Calculated properties

When the recoil ejection of Cl from the surface of initially bare monoclinic HfO2(-111), then modified (added HCl: 3.1 per nm²) (1.31 nm² slab at 0 K, outermost Cl with 1 bond to substrate Hf, launched at 6.016 eV along the outward normal, single run) is calculated with r2SCAN molecular dynamics (remark: the fragment may still share charge with the slab where its flight was stopped), the F_restoring on Cl at t = 10.3 fs is 1.87 eV/Å, the F_restoring on Cl at t = 19.3 fs is 1.68 eV/Å, the F_restoring on Cl at t = 29.8 fs is 1.29 eV/Å, the F_restoring on Cl at t = 41.8 fs is 0.95 eV/Å and the F_restoring on Cl at t = 53.8 fs is 0.72 eV/Å.